| Compound | Symmetry | Method | Formation energy from the elements [eV per atom] |
|---|---|---|---|
| Ag2HgSnS2Se2 | P1 | GAM | -0.18 |
| Nb3Mo2CrC2N4 | Cm | PET-OMat-S (machine-learned potential) | -0.49 |